DFT results

Task: estimate the r2SCAN meta-GGA result for monoclinic Mn2PtAu4 [C2/m].
Answer: N(EF) with SOC 0.32 per eV per atom

Q: What does r2SCAN+U give for orthorhombic ZnCoSnO4 [Imma]?
A: The electron effective mass m* is 0.28 m₀.

Task: estimate the HSE06 hybrid DFT result for trigonal RbFeMo2O8 [P-3m1].
Answer: computed band gap 3.88 eV

Task: estimate the r2SCAN shifted to the HSE06 gap result for cubic Pu(BH4)3 [Fm-3c].
Answer: energy at which direct absorption first reaches 10 per micrometre 3.51 eV, optical absorption coefficient for vertical transitions at a wavelength of 589 nm 0.00 per μm and limiting efficiency of a 0.5-micrometre-thick solar cell based on the direct absorption spectrum 0.9 %

Q: What does r2SCAN+U give for Am2Ti3O8 [C2/m]?
A: The number of 6d electrons per americium atom in filled states is 1.0, the normalized first moment of the occupied Am 6d projected density of states about EF is -5.91 eV, the number of 5f electrons per americium atom in filled states is 6.6, the normalized first moment of the occupied Am 5f projected density of states about EF is -0.41 eV, the number of 3d electrons per titanium atom in filled states is 2.0 and the normalized first moment of the occupied Ti 3d projected density of states about EF is -5.71 eV.

Q: What does r2SCAN meta-GGA give for the 121Sb Mössbauer parameters of tetragonal Ca2Ni3RhSb4 [P-4m2]?
A: The mean isomer shift δ with respect to InSb is 1.12 mm/s.

Task: estimate the r2SCAN meta-GGA result for tetragonal Ca2PdAuN [P4/mmm].
Answer: g(EF) 0.34 per eV per atom

Task: estimate the r2SCAN meta-GGA result for orthorhombic SrLaPtAu [Amm2].
Answer: N(EF) with SOC 0.71 per eV per atom

Task: estimate the r2SCAN+rVV10 result for monoclinic Y6Si2BiSe3 [C2/m].
Answer: number of 6p electrons per bismuth atom in filled states 3.8, normalized first moment of the occupied Bi 6p projected density of states about EF -2.56 eV, number of 4p electrons per selenium atom in filled states 4.7 and normalized first moment of the occupied Se 4p projected density of states about EF -4.48 eV

Q: What does r2SCAN meta-GGA give for tetragonal Ti5Co4Zn [P4/mmm]?
A: The bulk modulus K is 151 GPa.

Q: What does r2SCAN meta-GGA give for LaAu [Pnma] (remark: metallic, and in good metals electrons carry most of the heat)?
A: The bulk/shear modulus ratio is 3.90, the longitudinal elastic wave velocity (vl) is 3.08 km s⁻¹, the transverse sound velocity is 1.35 km s⁻¹, the average elastic wave velocity vm is 1.52 km s⁻¹, the TD is 150 K and the minimum lattice thermal conductivity is 0.35 W/m-K.

Task: estimate the r2SCAN meta-GGA result for orthorhombic Y6Co2Bi [Immm].
Answer: g(EF) 0.55 per eV per atom